Relaxed structures from a DFT study of Ti substituting for Si at the coincidence interface of Si-terminated CoSi2(111) with Ti(0001)

They can include metastable forms and reference structures, such as a clean host or a free molecule. Learned potentials proposed many of the starting structures, and made any amorphous part.

A slab (Co35Si69Ti49, net moment 16.5 μB), relaxed in r2SCAN with the first 33 atoms held:
153
Lattice="9.3964 3.255 0 -7.5171 6.51 0 0 0 35.7" pbc="T T F"
Ti -2.58 3.977 13.349
Ti -0.26 5.552 13.349
Ti -2.784 6.773 13.349
Ti 3.94 2.814 13.506
Ti 2.346 4.963 13.506
Ti 5.004 5.27 13.506
Ti 0.183 2.941 13.698
Ti -5.062 4.899 13.698
Ti -0.744 8.462 13.698
Ti 1.878 1.007 14.305
Ti 7.6 4.387 14.305
Ti 1.812 7.653 14.305
Si -1.721 3.299 15.64
Si 1.962 3.299 15.58
Si 5.573 3.314 15.58
Si -3.801 6.369 15.64
Si 3.755 6.434 15.58
Si -0.102 6.635 15.64
Si 0.005 0.009 15.672
Co 3.778 2.088 16.165
Co -1.875 5.434 16.181
Co 1.797 5.467 16.165
Co 5.714 5.493 16.165
Co 0.105 2.149 16.272
Co -5.709 5.362 16.272
Co -0.02 8.791 16.272
Si 3.763 4.349 17.016
Si 1.924 1.046 17.115
Si -3.763 4.343 17.086
Si 0.015 4.344 17.086
Si 7.544 4.408 17.115
Si -1.876 7.615 17.086
Si 1.822 7.593 17.115
Ti 4.761 1.676 6.501
Ti -3.796 3.29 6.499
Ti 3.776 4.356 6.508
Ti 0.964 4.841 6.5
Ti -1.863 5.438 6.533
Ti 1.893 2.115 6.624
Ti -0.94 2.667 6.59
Ti 6.656 3.845 6.63
Ti -4.723 6.026 6.588
Ti 2.774 7.106 6.627
Ti 0.075 7.624 6.592
Ti 0.015 0.014 6.835
Ti 3.429 2.734 8.75
Ti -2.194 3.789 8.724
Ti -0.271 5.977 8.726
Ti -3.126 6.55 8.726
Ti 6.277 2.182 8.766
Ti 0.642 3.273 8.761
Ti -4.991 4.353 8.76
Ti 5.353 4.866 8.755
Ti 2.543 5.466 8.751
Ti 1.567 0.593 9.022
Ti 8.137 4.321 9.031
Ti 1.622 8.148 9.031
Ti 4.797 1.747 11.084
Ti 3.765 4.352 11.101
Ti 0.995 4.762 11.081
Ti -1.872 5.436 11.13
Ti 5.507 6.548 11.082
Ti -0.968 2.75 11.265
Ti -4.654 6 11.268
Ti 0.006 7.565 11.266
Ti 1.922 2.114 11.478
Ti 6.625 3.876 11.481
Ti 2.751 7.064 11.48
Ti 0.006 0.011 12.13
Si 3.77 2.167 18.545
Si -1.872 5.434 18.549
Si 1.871 5.435 18.545
Si 5.65 5.443 18.547
Si 0.029 2.18 18.591
Si -5.644 5.413 18.593
Si -0.008 8.709 18.589
Co 3.761 4.348 19.279
Co 0.005 4.352 19.349
Co -1.875 7.601 19.349
Co 1.907 1.088 19.362
Co -3.748 4.348 19.35
Co 7.517 4.368 19.363
Co 1.865 7.589 19.362
Si 0.006 0.009 20.118
Si -1.873 3.275 20.127
Si 1.891 3.267 20.115
Si 5.633 3.267 20.109
Si -3.742 6.51 20.127
Si -0.006 6.51 20.128
Si 3.763 6.51 20.108
Si 3.766 4.348 21.619
Si 1.885 1.092 21.662
Si -3.753 4.346 21.663
Si 0.008 4.353 21.657
Si 7.519 4.353 21.659
Si -1.875 7.601 21.654
Si 1.882 7.607 21.66
Co 0.001 0.012 22.417
Co -1.871 3.261 22.421
Co 1.891 3.265 22.416
Co 5.638 3.262 22.409
Co -3.752 6.516 22.42
Co 0.007 6.522 22.427
Co 3.759 6.514 22.404
Si 0.01 2.182 23.182
Si 3.761 2.176 23.179
Si -5.633 5.43 23.187
Si -1.875 5.429 23.192
Si 1.887 5.429 23.18
Si 5.637 5.434 23.184
Si 0 8.691 23.182
Si -0.024 0.024 24.714
Si 5.639 3.233 24.712
Si -1.864 3.26 24.724
Si 1.884 3.263 24.724
Si -3.759 6.528 24.722
Si 0.028 6.533 24.722
Si 3.754 6.507 24.713
Co 0.014 2.177 25.485
Co 3.759 2.184 25.483
Co -5.673 5.446 25.49
Co 1.877 5.425 25.483
Co 5.645 5.392 25.488
Co -1.844 5.454 25.495
Co 0.001 8.688 25.491
Si 1.886 1.09 26.282
Ti -3.758 4.347 26.329
Si 0.003 4.343 26.285
Si 3.762 4.347 26.278
Si 7.53 4.348 26.282
Si -1.882 7.607 26.284
Si 1.879 7.592 26.283
Si 0.001 2.185 27.787
Si 3.751 2.171 27.786
Si -5.674 5.443 27.831
Si 1.89 5.426 27.786
Si 5.646 5.393 27.83
Si -1.847 5.452 27.834
Si 0 8.687 27.798
Co 1.87 1.099 28.577
Co 0.018 4.349 28.578
Co 3.758 4.332 28.571
Co 7.542 4.339 28.575
Co -1.885 7.622 28.575
Co 1.861 7.584 28.576
Co -3.758 4.344 28.662
Si -1.862 3.258 29.232
Si 1.883 3.26 29.233
Si 5.648 3.272 29.234
Si -3.763 6.531 29.231
Si -0.016 6.519 29.236
Si 3.747 6.506 29.23
Si 1.885 9.757 29.238

A slab (Co35Si69Ti49, net moment 16.5 μB), relaxed in r2SCAN with the first 33 atoms held:
153
Lattice="9.3964 3.255 0 -7.5171 6.51 0 0 0 35.7" pbc="T T F"
Ti -2.58 3.977 13.349
Ti -0.26 5.552 13.349
Ti -2.784 6.773 13.349
Ti 3.94 2.814 13.506
Ti 2.346 4.963 13.506
Ti 5.004 5.27 13.506
Ti 0.183 2.941 13.698
Ti -5.062 4.899 13.698
Ti -0.744 8.462 13.698
Ti 1.878 1.007 14.305
Ti 7.6 4.387 14.305
Ti 1.812 7.653 14.305
Si -1.721 3.299 15.64
Si 1.962 3.299 15.58
Si 5.573 3.314 15.58
Si -3.801 6.369 15.64
Si 3.755 6.434 15.58
Si -0.102 6.635 15.64
Si 0.005 0.009 15.672
Co 3.778 2.088 16.165
Co -1.875 5.434 16.181
Co 1.797 5.467 16.165
Co 5.714 5.493 16.165
Co 0.105 2.149 16.272
Co -5.709 5.362 16.272
Co -0.02 8.791 16.272
Si 3.763 4.349 17.016
Si 1.924 1.046 17.115
Si -3.763 4.343 17.086
Si 0.015 4.344 17.086
Si 7.544 4.408 17.115
Si -1.876 7.615 17.086
Si 1.822 7.593 17.115
Ti 4.749 1.675 6.499
Ti 3.765 4.353 6.507
Ti 0.952 4.84 6.5
Ti -1.876 5.438 6.534
Ti 5.589 6.546 6.5
Ti 1.881 2.113 6.627
Ti -0.953 2.668 6.59
Ti 6.645 3.844 6.628
Ti -4.738 6.026 6.59
Ti 2.764 7.104 6.626
Ti 0.064 7.623 6.588
Ti 0.004 0.015 6.835
Ti -2.206 3.789 8.726
Ti -0.282 5.975 8.725
Ti -3.139 6.548 8.726
Ti 6.265 2.179 8.761
Ti 3.418 2.731 8.75
Ti 0.63 3.272 8.762
Ti -5.004 4.352 8.763
Ti 5.34 4.864 8.752
Ti 2.533 5.463 8.751
Ti 1.553 0.591 9.028
Ti 8.124 4.32 9.03
Ti 1.608 8.145 9.025
Ti 4.795 1.747 11.082
Ti 3.764 4.352 11.1
Ti 0.993 4.763 11.081
Ti -1.875 5.437 11.13
Ti 5.502 6.548 11.082
Ti -0.969 2.75 11.265
Ti -4.657 6 11.268
Ti 0.002 7.566 11.266
Ti 1.921 2.117 11.479
Ti 6.622 3.877 11.481
Ti 2.746 7.066 11.479
Ti 0.005 0.014 12.129
Si 3.77 2.168 18.545
Si -1.875 5.434 18.546
Si 1.871 5.435 18.545
Si 5.651 5.445 18.545
Si 0.029 2.182 18.59
Si -5.643 5.413 18.59
Si -0.008 8.709 18.59
Co -3.75 4.347 19.349
Co 3.764 4.349 19.28
Co 0.002 4.355 19.349
Co -1.878 7.599 19.35
Co 1.906 1.088 19.363
Co 7.519 4.371 19.362
Co 1.867 7.588 19.364
Si 0.005 0.007 20.119
Si -1.874 3.276 20.125
Si 1.89 3.268 20.11
Si 5.636 3.268 20.11
Si -3.744 6.509 20.128
Si -0.008 6.513 20.129
Si 3.763 6.51 20.111
Si 3.763 4.349 21.619
Si 1.887 1.093 21.663
Si -3.754 4.348 21.655
Si 0.008 4.353 21.655
Si 7.522 4.353 21.66
Si -1.878 7.606 21.658
Si 1.88 7.604 21.664
Co 0.006 0.009 22.415
Co -1.871 3.265 22.419
Co 1.891 3.266 22.408
Co 5.638 3.267 22.407
Co -3.756 6.516 22.424
Co 0.001 6.523 22.426
Co 3.761 6.511 22.408
Si 0.01 2.179 23.175
Si 3.764 2.178 23.182
Si -5.636 5.426 23.179
Si -1.877 5.433 23.179
Si 1.882 5.431 23.176
Si 5.641 5.433 23.172
Si 0.001 8.694 23.178
Si 0.01 0.012 24.721
Si -1.876 3.264 24.72
Si 1.887 3.266 24.719
Si 5.638 3.259 24.719
Si -3.759 6.521 24.729
Si -0.006 6.523 24.729
Si 3.759 6.509 24.72
Co 0.001 2.184 25.473
Co 3.761 2.178 25.489
Co -5.636 5.422 25.48
Co -1.881 5.428 25.477
Co 1.872 5.437 25.479
Co 5.645 5.432 25.47
Co 0.009 8.694 25.479
Si 1.873 1.088 26.27
Si -3.757 4.342 26.274
Si 0 4.348 26.275
Si 7.522 4.349 26.272
Si 3.763 4.354 26.269
Si -1.871 7.597 26.272
Si 1.881 7.602 26.27
Si 0.013 2.194 27.769
Si -5.634 5.437 27.779
Si -1.899 5.434 27.77
Si 1.883 5.43 27.779
Si 5.647 5.415 27.768
Si -0.003 8.69 27.778
Ti 3.76 2.175 27.951
Co 1.831 1.075 28.594
Co -3.764 4.312 28.571
Co -0.025 4.37 28.572
Co 3.77 4.399 28.591
Co 7.55 4.36 28.569
Co -1.836 7.566 28.593
Co 1.881 7.604 28.574
Si -1.879 3.263 29.212
Si 1.812 3.319 29.249
Si 5.721 3.296 29.248
Si 0.065 6.502 29.247
Si 3.741 6.576 29.247
Si 1.836 9.728 29.249
Si -3.77 6.429 29.251

A slab (Co35Si69Ti49, net moment 16.5 μB), relaxed in r2SCAN with the first 33 atoms held:
153
Lattice="9.3964 3.255 0 -7.5171 6.51 0 0 0 35.7" pbc="T T F"
Ti -2.58 3.977 13.349
Ti -0.26 5.552 13.349
Ti -2.784 6.773 13.349
Ti 3.94 2.814 13.506
Ti 2.346 4.963 13.506
Ti 5.004 5.27 13.506
Ti 0.183 2.941 13.698
Ti -5.062 4.899 13.698
Ti -0.744 8.462 13.698
Ti 1.878 1.007 14.305
Ti 7.6 4.387 14.305
Ti 1.812 7.653 14.305
Si -1.721 3.299 15.64
Si 1.962 3.299 15.58
Si 5.573 3.314 15.58
Si -3.801 6.369 15.64
Si 3.755 6.434 15.58
Si -0.102 6.635 15.64
Si 0.005 0.009 15.672
Co 3.778 2.088 16.165
Co -1.875 5.434 16.181
Co 1.797 5.467 16.165
Co 5.714 5.493 16.165
Co 0.105 2.149 16.272
Co -5.709 5.362 16.272
Co -0.02 8.791 16.272
Si 3.763 4.349 17.016
Si 1.924 1.046 17.115
Si -3.763 4.343 17.086
Si 0.015 4.344 17.086
Si 7.544 4.408 17.115
Si -1.876 7.615 17.086
Si 1.822 7.593 17.115
Ti 4.748 1.664 6.498
Ti 3.765 4.342 6.508
Ti 0.953 4.829 6.501
Ti -1.876 5.429 6.533
Ti 5.59 6.535 6.502
Ti 1.881 2.103 6.631
Ti -0.952 2.659 6.593
Ti 6.647 3.834 6.627
Ti -4.738 6.015 6.591
Ti 2.765 7.093 6.625
Ti 0.065 7.612 6.586
Ti 0.005 0.005 6.836
Ti -2.206 3.781 8.728
Ti -0.283 5.967 8.724
Ti -3.14 6.539 8.726
Ti 6.265 2.17 8.759
Ti 3.417 2.722 8.753
Ti 0.631 3.263 8.766
Ti -5.005 4.343 8.763
Ti 5.341 4.853 8.753
Ti 2.532 5.454 8.751
Ti 1.551 0.582 9.031
Ti 8.125 4.312 9.03
Ti 1.608 8.135 9.022
Ti 4.795 1.743 11.082
Ti 3.764 4.347 11.101
Ti 0.991 4.76 11.082
Ti -1.875 5.433 11.13
Ti 5.503 6.542 11.082
Ti -0.972 2.743 11.267
Ti -4.655 5.995 11.267
Ti 0.003 7.56 11.265
Ti 1.92 2.113 11.479
Ti 6.621 3.87 11.48
Ti 2.748 7.064 11.48
Ti 0.005 0.011 12.131
Si 3.77 2.167 18.545
Si -1.874 5.433 18.546
Si 1.872 5.434 18.545
Si 5.651 5.445 18.546
Si 0.028 2.181 18.591
Si -5.643 5.413 18.59
Si -0.008 8.708 18.59
Co -3.749 4.349 19.349
Co 3.764 4.349 19.281
Co 0.004 4.353 19.349
Co 1.906 1.087 19.364
Co 7.517 4.37 19.362
Co -1.877 7.598 19.351
Co 1.868 7.588 19.364
Si 0.005 0.008 20.119
Si -1.873 3.276 20.131
Si 1.891 3.267 20.112
Si 5.636 3.267 20.112
Si -3.742 6.509 20.131
Si -0.007 6.512 20.13
Si 3.764 6.51 20.111
Si 3.764 4.35 21.62
Si 1.886 1.09 21.663
Si -3.753 4.346 21.654
Si 0.008 4.351 21.654
Si 7.523 4.35 21.659
Si -1.875 7.603 21.657
Si 1.882 7.602 21.662
Co 0.005 0.005 22.419
Co -1.87 3.263 22.425
Co 1.892 3.263 22.411
Co 5.636 3.265 22.411
Co -3.754 6.515 22.429
Co 0.004 6.521 22.429
Co 3.761 6.512 22.412
Si 0.011 2.176 23.173
Si 3.764 2.176 23.18
Si -5.633 5.427 23.18
Si -1.875 5.431 23.178
Si 1.884 5.427 23.176
Si 5.642 5.431 23.17
Si -0.001 8.691 23.179
Si -1.875 3.261 24.724
Si 1.888 3.262 24.719
Si 5.64 3.256 24.719
Si -7.511 6.51 24.719
Si -3.759 6.517 24.728
Si 0.005 6.52 24.727
Si 3.756 6.514 24.716
Co 0.01 2.17 25.468
Co 3.762 2.175 25.491
Co -5.635 5.424 25.489
Co -1.875 5.436 25.474
Co 1.88 5.429 25.487
Co 5.634 5.428 25.467
Co 0.004 8.687 25.488
Si -3.74 4.334 26.246
Si -0.01 4.334 26.246
Si 7.52 4.361 26.241
Si 1.883 1.088 26.269
Si 3.763 4.344 26.266
Si -1.876 7.598 26.27
Si 1.882 7.597 26.271
Si 0.009 2.173 27.776
Si 3.761 2.173 27.785
Si -5.654 5.431 27.783
Si -1.88 5.434 27.78
Si 1.894 5.441 27.782
Si 5.636 5.423 27.774
Si 0.006 8.667 27.784
Co -3.749 4.33 28.535
Co -0.011 4.342 28.536
Co 7.527 4.356 28.531
Co 1.904 1.076 28.559
Co 3.741 4.329 28.555
Co -1.88 7.621 28.56
Co 1.88 7.597 28.567
Si -0.006 0.009 29.201
Si 1.848 3.261 29.199
Si 5.662 3.286 29.197
Si -3.744 6.48 29.202
Si 0 6.501 29.201
Si 3.77 6.517 29.201
Ti -1.877 3.256 29.414

A slab (Co35Si69Ti49, net moment 16.5 μB), relaxed in r2SCAN with the first 33 atoms held:
153
Lattice="9.3964 3.255 0 -7.5171 6.51 0 0 0 35.7" pbc="T T F"
Ti -2.58 3.977 13.349
Ti -0.26 5.552 13.349
Ti -2.784 6.773 13.349
Ti 3.94 2.814 13.506
Ti 2.346 4.963 13.506
Ti 5.004 5.27 13.506
Ti 0.183 2.941 13.698
Ti -5.062 4.899 13.698
Ti -0.744 8.462 13.698
Ti 1.878 1.007 14.305
Ti 7.6 4.387 14.305
Ti 1.812 7.653 14.305
Si -1.721 3.299 15.64
Si 1.962 3.299 15.58
Si 5.573 3.314 15.58
Si -3.801 6.369 15.64
Si 3.755 6.434 15.58
Si -0.102 6.635 15.64
Si 0.005 0.009 15.672
Co 3.778 2.088 16.165
Co -1.875 5.434 16.181
Co 1.797 5.467 16.165
Co 5.714 5.493 16.165
Co 0.105 2.149 16.272
Co -5.709 5.362 16.272
Co -0.02 8.791 16.272
Si 3.763 4.349 17.016
Si 1.924 1.046 17.115
Si -3.763 4.343 17.086
Si 0.015 4.344 17.086
Si 7.544 4.408 17.115
Si -1.876 7.615 17.086
Si 1.822 7.593 17.115
Ti 4.75 1.658 6.498
Ti 3.768 4.336 6.507
Ti 0.954 4.822 6.499
Ti -1.875 5.422 6.534
Ti 5.591 6.529 6.501
Ti 1.883 2.096 6.631
Ti -0.951 2.652 6.594
Ti 6.649 3.828 6.629
Ti -4.737 6.009 6.59
Ti 2.767 7.086 6.622
Ti 0.066 7.606 6.585
Ti -7.511 6.509 6.835
Ti -2.205 3.774 8.728
Ti 2.534 5.447 8.748
Ti -0.281 5.96 8.724
Ti -3.139 6.534 8.726
Ti 3.419 2.716 8.752
Ti 0.632 3.257 8.766
Ti -5.004 4.337 8.762
Ti 5.342 4.848 8.752
Ti -1.25 8.673 8.759
Ti 1.553 0.577 9.032
Ti 8.127 4.304 9.033
Ti 1.609 8.128 9.019
Ti 4.797 1.742 11.082
Ti 3.765 4.346 11.1
Ti 0.993 4.758 11.082
Ti -1.873 5.433 11.13
Ti 5.504 6.54 11.082
Ti -0.968 2.743 11.266
Ti -4.653 5.992 11.266
Ti 0.005 7.561 11.266
Ti 1.923 2.11 11.479
Ti 6.622 3.872 11.482
Ti 2.749 7.062 11.478
Ti 0.007 0.01 12.13
Si 3.77 2.166 18.547
Si -1.873 5.433 18.546
Si 1.874 5.434 18.545
Si 5.65 5.445 18.547
Si 0.029 2.18 18.592
Si -5.643 5.413 18.59
Si -0.009 8.705 18.591
Co 3.764 4.348 19.284
Co -3.751 4.35 19.344
Co 0.007 4.354 19.344
Co 1.906 1.087 19.367
Co 7.516 4.367 19.357
Co -1.878 7.597 19.354
Co 1.867 7.588 19.366
Si 0.003 0.008 20.12
Si -1.874 3.276 20.119
Si 1.891 3.267 20.119
Si 5.636 3.266 20.117
Si -3.743 6.509 20.136
Si -0.006 6.51 20.132
Si 3.764 6.512 20.113
Si 0.015 4.345 21.644
Si 3.765 4.349 21.623
Si 7.518 4.349 21.649
Si -3.747 4.351 21.644
Si 1.89 1.089 21.666
Si -1.873 7.604 21.661
Si 1.884 7.602 21.667
Co -0.003 0.015 22.42
Co -1.867 3.262 22.401
Co 1.893 3.26 22.425
Co 5.638 3.267 22.424
Co -3.749 6.513 22.442
Co 0.003 6.507 22.432
Co 3.776 6.516 22.415
Si 0.02 2.174 23.201
Si 3.767 2.175 23.198
Si -5.642 5.433 23.178
Si -1.873 5.438 23.206
Si 1.897 5.433 23.175
Si 5.638 5.426 23.198
Si 0.001 8.679 23.177
Si -1.869 3.26 24.602
Si 0.002 0.016 24.718
Si 1.897 3.242 24.727
Si 5.628 3.264 24.725
Si -3.734 6.528 24.736
Si 0.002 6.501 24.727
Si 3.783 6.515 24.716
Co -0.019 2.195 25.532
Co 3.769 2.175 25.52
Co -1.873 5.391 25.539
Co 1.931 5.436 25.48
Co 5.681 5.444 25.531
Co -5.655 5.46 25.482
Co -0.007 8.645 25.481
Si 7.528 4.199 26.218
Si -3.876 4.414 26.221
Si 0.137 4.414 26.219
Si 1.887 1.097 26.295
Si 3.778 4.342 26.295
Si -1.876 7.593 26.297
Si 1.888 7.598 26.259
Ti -1.868 3.259 27.153
Si 3.769 2.173 27.831
Si -5.609 5.416 27.816
Si 1.87 5.419 27.815
Si 0.011 8.706 27.815
Si 0.149 2.096 27.914
Si 5.511 5.349 27.911
Si -1.872 5.588 27.918
Co -3.728 4.325 28.531
Co -0.014 4.336 28.529
Co 7.534 4.369 28.526
Co 1.889 7.598 28.533
Co 1.932 1.048 28.611
Co 3.714 4.327 28.61
Co -1.856 7.655 28.613
Si 0.049 6.53 29.226
Si 3.734 6.539 29.226
Si 1.885 9.726 29.225
Si 1.883 3.263 29.263
Si 5.657 3.265 29.263
Si -3.749 6.504 29.267
